Simulation summary

Formula; Space group; System; Theory; Electron affinity χ [eV]
Ge3Si2C; Imm2; (100) surface, 3.6 Å film; r²SCAN; 4.20
hexagonal BiAgBa; P6₃/mmc; (112̄0) surface plane, 4.9 Å thick film; PBEsol; 2.89